r²SCAN+SOC run on Cu2SiSe4 (I-42m) (remark: doubtful: it includes the strain energy of another functional's geometry) finished: ΔE_f = -0.29 eV atom⁻¹
r²SCAN run on NbW5Mo2 (C2/m, monoclinic), neutral V(Mo), 24-atom simulation cell, with respect to the elemental phases finished: formation energy E_f = 3.90 eV
r²SCAN run on CrPt5P (P4/mmm, tetragonal), Sb(Cr), 1 of 4 replaced finished: substitution energy E_sub = 0.80 eV
HSE run on La2Pd6Sn (P-3m1, trigonal), (10-11) facet, 7.7 Å thin film finished: WF = 2.81 eV
GGA-PBEsol run on LaCo4B (P6/mmm, hexagonal), Gd(La) (18-fold site), 1 of 6 replaced finished: substitution energy E_sub = -0.61 eV
r²SCAN run on Na2SrPbCl6 (R3, rhombohedral), neutral V(Na) (site 1 of 2), 40 atoms/cell finished: total spin moment per cell = 1 μ_B, maximum atom-resolved spin moment = 0.056 μ_B
r²SCAN+SOC run on PbSnS2 (C2/m), neutral S vacancy (site 4 of 4), 48-atom cell, from the pure elements (remark: doubtful: it includes the strain energy of another functional's geometry) finished: formation energy E_f = 1.62 eV
LDA run on In2Ga4SeS5 (Cm, monoclinic) (remark: doubtful: it includes the strain energy of another functional's geometry) finished: ΔE_f = -0.66 eV atom⁻¹
r²SCAN run on In3Al5P8 (R3m, rhombohedral), S(P) (site 1 of 8), 1 of 24 replaced finished: substitution energy E_sub = 0.35 eV
r²SCAN run on Hf3ZrTi2N4 (Cm, monoclinic) finished: 589 nm reflectivity = 51.59 %, n(589 nm) = 2.867, absorption index k at 589 nm = 2.956, n(193 nm) = 2.088, absorption index k at 193 nm = 1.552
r²SCAN+rVV10 run on RbBrCl2 (R-3m), Te substituting for Br, 1 in 12 finished: calculated maximum gap around the Fermi energy = 1.119 eV, calculated occupied-unoccupied gap = 0.000 eV
r²SCAN+D3(BJ)-ATM run on Rb2PdO2 (Immm, orthorhombic) finished: calculated maximum gap around the Fermi energy = 1.580 eV, calculated occupied-unoccupied gap = 1.580 eV
LDA run on MgZrCo2 (Fm-3m) finished: density of states N(E) averaged over approximately E_F ± 0.2 eV = 0.460 states/eV per atom, average Fermi velocity = 3.301 10⁵ m/s
GGA-PBEsol run on Ca2IrSi (R3m, rhombohedral) finished: density of states N(E) averaged over approximately E_F ± 0.4 eV = 0.733 states/eV per atom
SCAN run on In5Ga2PSb6 (Cm, monoclinic), neutral V(Ga) (site 1 of 2), 42 atoms/cell (remark: doubtful) finished: total spin moment per cell = 0.925 μ_B
MACE-MPA-0 (machine-learned potential) run on WCoPt2 (I4/mmm) finished: average volume per atom = 14.4 Å3/atom
HSE run on CoPSe (Pca21, orthorhombic), As(P), 1 of 8 replaced finished: calculated maximum gap around the Fermi energy = 1.659 eV, calculated occupied-unoccupied gap = 1.659 eV
optB86b-vdW run on IrB (P-6m2, hexagonal) finished: density of states N(E) averaged over approximately E_F ± 0.2 eV = 0.404 states/eV per atom, average Fermi velocity = 4.193 10⁵ m/s
r²SCAN run on In4NP2As (Cm, monoclinic), (010) facet, 8.0 Å thin film finished: EA = 4.30 eV
r²SCAN run on Rb3AuI2 (I4/mmm, tetragonal), neutral V(Rb) (next to 1 Au and 5 I), 30 atoms/cell finished: total spin moment per cell = 1 μ_B, maximum atom-resolved spin moment = 0.313 μ_B
HSE run on ZrTaC2 (P4/nmm, tetragonal), (100) facet, 6.4 Å thin film (remark: doubtful: it includes the strain energy of another functional's geometry) finished: specific surface energy = 3.51 J/m²
HSE run on BeCdSSe (P3m1, trigonal), (11-20) facet, 13.3 Å thin film finished: calculated lowest direct band-gap energy E_dir = 2.454 eV
HSE run on MgCd6SeTe6 (R3m, rhombohedral), Zn(Cd) (site 4 of 6), 5.56% Zn doping finished: a = 4.570 Å, unit-cell parameter c = 78.36 Å, mean dopant-site bond length (CN = 4) = 2.681 Å, atomic volume change ΔΩ/Ω_0 = -0.974 %
rVV10 run on Cu3AlIn2Se6 (C2) finished: G_H = 14.20 GPa, Young's modulus (Voigt–Reuss–Hill average) = 36.83 GPa, largest normal-mode wavenumber at the simulation cell's Brillouin-zone center = 337.8 cm⁻¹, energy of mixing ΔE_mix (reference states: CuAlSe2 and CuInSe2, both in space group P-4m2) = -8.348 meV atom⁻¹, Poisson's ratio from the Hill-averaged bulk and shear moduli = 0.297
optB88-vdW run on Mg2CdZnTe4 (R3m, rhombohedral), (11-20) facet, 9.0 Å thin film finished: calculated band gap = 2.12 eV
r²SCAN run on Y4Ga2O (I4/mmm), (100) surface, 9.0 Å film finished: average nearest-neighbor distance = 2.594 Å, shortest nearest-neighbor distance = 2.262 Å
r²SCAN run on CuAgAu2Ga4O8 (C2/m, monoclinic) finished: CBM effective mass = 0.57 m_0
GGA-PBEsol run on Bi2Se3O10 (C2/c, monoclinic), Sb(Se) (3-fold site), 1 of 6 replaced finished: substitution energy E_sub = -0.19 eV
HSE run on HfSi2C3 (Imm2, orthorhombic) finished: calculated band gap = 1.27 eV
vdW-DF run on Y2CuTe, (010) film, about 11 Å thick (on the ordered crystal's own axes) finished: density of states N(E) averaged over approximately E_F ± 0.2 eV = 0.860 states/eV per atom
LDA run on Nb4W5 (I4/mmm), (100) surface, 14.4 Å film finished: WF = 3.65 eV
GGA-PBEsol run on La3AuZn2, slab cut parallel to the (110) plane, thickness ≈ 8 Å, Ag substituted for the outermost Au finished: average nearest-neighbor distance = 3.129 Å, geometric thickness (center to center of the outermost atoms) = 5.208 Å, nearest-neighbour separation between a substitutional atom and the host film = 3.133 Å